DFT results

a photodiode's simulation (drift-diffusion, with HSE06's gap and AMSET on r2SCAN's bands) predicts that delta-PbRbI₃ (remark: for evenly absorbed light, since the calculation absorbs none) has a photodiode 3 dB bandwidth of 0.21 GHz and a saturation photocurrent per unit area of 46.2 A/cm².
a photodiode's simulation (drift-diffusion, with HSE06's gap and AMSET on r2SCAN's bands) predicts that rhombohedral SnS₂ (R-3m) has a photodiode 3 dB bandwidth of 3.34 GHz, a η × f_3dB of 3.34 GHz, a saturation photocurrent per unit area of 251.2 A/cm² and a quantum efficiency under 355 nm illumination of 100 %.
a photodiode's simulation (drift-diffusion, with HSE06's gap and AMSET on r2SCAN's bands) predicts that cubic Al₅La₃O₁₂ (Ia-3d) (wavelength: 165, thickness: 2000, diameter: 80, bias: 5, gap: HSE06, bands: semilocal) has a photodiode 3 dB bandwidth of 1.93 GHz, a quantum efficiency under 165 nm illumination of 100 %, a η × f_3dB of 1.93 GHz and a saturation photocurrent per unit area of 205.2 A/cm².
a photodiode's simulation (drift-diffusion, with HSE06's gap and AMSET on r2SCAN's bands) predicts that rhombohedral Y₄Ba₃O₉ (R3) (wavelength: 355, thickness: 2000, diameter: 50, bias: 3, gap: HSE06, bands: semilocal) (remark: for evenly absorbed light, since the calculation absorbs none) has a photodiode 3 dB bandwidth of 0.27 GHz and a saturation photocurrent per unit area of 148.1 A/cm².
a photodiode's simulation (drift-diffusion, with HSE06's gap and AMSET on r2SCAN's bands) gives 24R-SiC (R3m) (remark: for evenly absorbed light, since the calculation absorbs none) a photodiode 3 dB bandwidth of 14.32 GHz and a saturation photocurrent per unit area of 2528.7 A/cm².
a photodiode's simulation (drift-diffusion from r2SCAN and HSE06, with an input set by hand) predicts that α-B₂O₃ (wavelength: 248, thickness: 2000, diameter: 50, bias: 3, gap: HSE06, bands: semilocal, hole mobility: 0.31) (remark: with an input set by hand; for evenly absorbed light, since the calculation absorbs none) has a photodiode 3 dB bandwidth of 0.05 GHz and a saturation photocurrent per unit area of 7.8 A/cm².
a photodiode's simulation (drift-diffusion, with HSE06's gap and AMSET on r2SCAN's bands) predicts that Na8SnO6 (P63cm) has a photodiode 3 dB bandwidth of 2.16 GHz, a η × f_3dB of 2.16 GHz, a saturation photocurrent per unit area of 71.0 A/cm² and a quantum efficiency under 193 nm illumination of 100 %.
a photodiode's simulation (drift-diffusion, with HSE06's gap and AMSET on r2SCAN's bands) predicts that orthorhombic CuYPbS₃ (Pnma) has a photodiode 3 dB bandwidth of 0.24 GHz, a η × f_3dB of 0.24 GHz, a saturation photocurrent per unit area of 57.4 A/cm² and a quantum efficiency under 355 nm illumination of 100 %.